Within vdW-DF-cx, ruthenium silver gold oxide (RuAgAuO5) (space group Imm2) (remark: doubtful: it includes the strain energy of another functional's geometry) is found to have a mixing enthalpy with respect to I4mm RuAg2O5 and I4mm RuAu2O5 of -45.98 meV/atom.